DFT results

Task: estimate the r2SCAN+rVV10 result for monoclinic AgS₄ [C2/m].
Answer: electrons per atom (filled shells, Ag 4d) 9.7, band centre from the Fermi level (filled shells, Ag 4d) -4.26 eV, electrons per atom (filled shells, S 3p) 4.2 and band centre from the Fermi level (filled shells, S 3p) -4.15 eV

Q: What does r2SCAN give for La3PdAu2 [Cmmm]?
A: The electrons per atom (filled shells, La 5d) is 2.2, the band centre from the Fermi level (filled shells, La 5d) is -2.31 eV, the electrons per atom (filled shells, La 4f) is 0.2, the band centre from the Fermi level (filled shells, La 4f) is -2.07 eV, the electrons per atom (filled shells, Pd 4d) is 9.2 and the band centre from the Fermi level (filled shells, Pd 4d) is -3.17 eV.

Task: estimate the r2SCAN result for orthorhombic MnRh₃ [Cmmm].
Answer: electrons per atom (filled shells, Mn 3d) 5.5, band centre from the Fermi level (filled shells, Mn 3d) -2.98 eV, electrons per atom (filled shells, Rh 4d) 8.3 and band centre from the Fermi level (filled shells, Rh 4d) -2.87 eV

Task: estimate the r2SCAN result for tetragonal Y₂Ni₃Ga₄Al [P4̄m2].
Answer: electrons per atom (filled shells, Ga 4p) 2.4, band centre from the Fermi level (filled shells, Ga 4p) -2.95 eV, electrons per atom (filled shells, Al 3p) 2.2 and band centre from the Fermi level (filled shells, Al 3p) -3.71 eV

Q: What does r2SCAN give for cubic YMgAu₂ [Fm3̄m]?
A: The electrons per atom (filled shells, Y 4d) is 2.5, the band centre from the Fermi level (filled shells, Y 4d) is -2.71 eV, the electrons per atom (filled shells, Au 5d) is 9.7 and the band centre from the Fermi level (filled shells, Au 5d) is -4.91 eV.

Q: What does r2SCAN+rVV10 give for rhombohedral Bi₆US₁₂ [R3̄]?
A: The electrons per atom (filled shells, Bi 6s) is 2.0, the band centre from the valence band top (filled shells, Bi 6s) is -9.79 eV, the electrons per atom (filled shells, Bi 6p) is 2.1, the electrons per atom (filled shells, U 6d) is 2.9, the electrons per atom (filled shells, U 5f) is 2.8 and the band centre from the valence band top (filled shells, U 5f) is -1.05 eV.

Task: estimate the r2SCAN+U+rVV10 result for rhombohedral CsZn₂MnI₈ [R3̄].
Answer: electrons per atom (filled shells, Cs 5p) 6.0, band centre from the Fermi level (filled shells, Cs 5p) -7.49 eV, electrons per atom (filled shells, Zn 3d) 10, band centre from the Fermi level (filled shells, Zn 3d) -6.30 eV, electrons per atom (filled shells, Mn 3d) 5.3 and band centre from the Fermi level (filled shells, Mn 3d) -3.93 eV

Q: What does r2SCAN+U give for monoclinic ZnFe₂(PO₄)₂ [C2/c]?
A: The electrons per atom (filled shells, O 2p) is 5.1 and the band centre from the valence band top (filled shells, O 2p) is -4.79 eV.

Q: What does r2SCAN give for hexagonal Ni₃ZnB [P6₃/mmc]?
A: The electrons per atom (filled shells, Ni 3d) is 8.9, the band centre from the Fermi level (filled shells, Ni 3d) is -2.17 eV, the electrons per atom (filled shells, Zn 3d) is 10, the band centre from the Fermi level (filled shells, Zn 3d) is -7.21 eV, the electrons per atom (filled shells, B 2p) is 2.7 and the band centre from the Fermi level (filled shells, B 2p) is -5.45 eV.

Task: estimate the r2SCAN result for monoclinic CrFe₂GaN [C2/m].
Answer: electrons per atom (filled shells, Cr 3d) 5.0, band centre from the Fermi level (filled shells, Cr 3d) -2.18 eV, electrons per atom (filled shells, Fe 3d) 6.6, band centre from the Fermi level (filled shells, Fe 3d) -3.03 eV, electrons per atom (filled shells, Ga 4s) 1.3 and band centre from the Fermi level (filled shells, Ga 4s) -7.53 eV

Q: What does r2SCAN give for tetragonal Gd₂InGe₂ [P4/mbm]?
A: The electrons per atom (filled shells, In 5p) is 1.9, the band centre from the Fermi level (filled shells, In 5p) is -3.12 eV, the electrons per atom (filled shells, Ge 4s) is 1.3, the band centre from the Fermi level (filled shells, Ge 4s) is -8.78 eV, the electrons per atom (filled shells, Ge 4p) is 2.9 and the band centre from the Fermi level (filled shells, Ge 4p) is -2.91 eV.

Task: estimate the r2SCAN result for orthorhombic CsLu₂Cu₃Se₅ [Cmcm].
Answer: electrons per atom (filled shells, Cs 5p) 6.0, band centre from the valence band top (filled shells, Cs 5p) -8.71 eV, electrons per atom (filled shells, Lu 5d) 2.0, electrons per atom (filled shells, Lu 4f) 14, band centre from the valence band top (filled shells, Lu 4f) -5.20 eV and electrons per atom (filled shells, Cu 3d) 9.8

Task: estimate the r2SCAN+U result for LiAgCo2F8 [Cmmm].
Answer: electrons per atom (filled shells, Ag 4d) 9.6, band centre from the valence band top (filled shells, Ag 4d) -1.69 eV, electrons per atom (filled shells, Co 3d) 6.7, band centre from the valence band top (filled shells, Co 3d) -5.40 eV, electrons per atom (filled shells, F 2p) 5.7 and band centre from the valence band top (filled shells, F 2p) -4.23 eV

Task: estimate the r2SCAN+rVV10 result for Fr3KPo2 [P-4m2].
Answer: electrons per atom (filled shells, K 3p) 6.0, band centre from the valence band top (filled shells, K 3p) -14.50 eV, electrons per atom (filled shells, Po 6p) 5.3 and band centre from the valence band top (filled shells, Po 6p) -0.47 eV

Q: What does r2SCAN give for orthorhombic Cr₃Mn₃B₈ [Pmm2]?
A: The electrons per atom (filled shells, Cr 3d) is 5.2, the band centre from the Fermi level (filled shells, Cr 3d) is -2.86 eV, the electrons per atom (filled shells, Mn 3d) is 5.7, the band centre from the Fermi level (filled shells, Mn 3d) is -3.10 eV, the electrons per atom (filled shells, B 2p) is 2.6 and the band centre from the Fermi level (filled shells, B 2p) is -5.82 eV.

Task: estimate the r2SCAN result for delafossite CuInO₂ [R3̄m].
Answer: electrons per atom (filled shells, Cu 3d) 9.6, band centre from the valence band top (filled shells, Cu 3d) -1.18 eV, electrons per atom (filled shells, In 5s) 0.6, band centre from the valence band top (filled shells, In 5s) -6.62 eV, electrons per atom (filled shells, In 5p) 0.8 and band centre from the valence band top (filled shells, In 5p) -4.80 eV